Calculated properties

bare monoclinic ZrO2(-111), surface O atom (bonded to 2 Zr, and to Si of the adsorbate; 0.1 Å above the adsorbate-free surface's top heavy atom) beside reacted Si2H6 (split into SiH3 (on O) and SiH3 (on Zr)), coverage 0.75 per nm²
functional: r2SCAN on r2SCAN+rVV10 geometries
remark: other products may be lower
ground-state Bader charge of O: -1.52 e
net Bader charge of the core-ionized oxygen atom, core-hole charge included: -0.90 e